Q: What does r²SCAN give for the (11-20) CaYRh4Sn2 surface (P-6m2) (6.7-Å-thick slab)?
A: The surface energy is 1.31 J/m².

Q: What does r²SCAN give for the Zn_{Mg} defect in CaMgIn (I4/mmm) (1 in every 10 substituted)?
A: The lattice constant c is 16.36 Å, the mean distance from the doped site to its 8 nearest neighbours is 2.975 Å and the change in volume per atom is -2.237 %.

Q: What does r2SCAN+rVV10 give for the neutral Va_{Pb} defect (11-fold site) in Pb4F7I (Cmcm) (24-site supercell) (remark: doubtful: the cell's symmetry or starting geometry may have kept it from a lower structure)?
A: The calculated widest gap near the Fermi level is 2.664 eV and the calculated gap between filled and empty levels is 0.750 eV.

Task: estimate the HSE result for ordered Sn0.0625Si0.9375 (Pmm2).
Answer: calculated widest gap near the Fermi level 0.852 eV and calculated gap between filled and empty levels 0.852 eV

Q: What does GGA-PBEsol give for the (100) V2Co2Au surface (P4/mbm) (13.6-Å-thick slab) (remark: doubtful: the cells may be in different spin or electronic states, so their differences needn't come from the stated change)?
A: The work function is 4.29 eV.

Q: What does r²SCAN give for the neutral Cd_{Zn} defect in Cd5ZnSe2Te4 (P3m1) (relative to the pure elements, supercell of 48 atoms)?
A: The defect formation energy is -0.07 eV.

Task: estimate the GGA-PBEsol result for the (11-20) Sr2Ca4La surface (P3m1) (5.8-Å-thick slab).
Answer: work function 2.72 eV

Q: What does mBEEF give for the (110) surface of MgY2Au (P4/mmm) (10.4 Å film)?
A: The work function is 3.69 eV.

Task: estimate the LDA result for a two-dimensional (2D) nanosheet of SbP (P-1) (1L) (remark: doubtful).
Answer: work function 4.71 eV

Task: estimate the GGA-PBEsol result for the Si_{N} defect (next to 4 Al) in Ga2Al3N4P (I-4m2) (1 in every 20 substituted).
Answer: density of states within about 0.4 eV of the Fermi level 0.074 states/eV per atom

Task: estimate the HSEsol result for the (110) surface of Hf2MoRu (P4/mmm) (6.8 Å film).
Answer: calculated band gap 0.00 eV

Task: estimate the GGA-PBEsol result for the neutral Hf_{Ta} defect (site 5 of 5) in HfTa7C8 (P2/m) (32-site supercell).
Answer: density of states within about 0.4 eV of the Fermi level 0.290 states/eV per atom